According to PET-MAD-S 1.6 (machine-learned potential), F8 Hf1 In2 (C2/m, No. 12) has a ΔHf of -3.20 eV per atom.

At the r2SCAN level, In1 N1 V2 (P63/mmc, No. 194) (remark: doubtful: it includes the strain energy of another functional's geometry) shows a ΔHf of -0.67 eV per atom.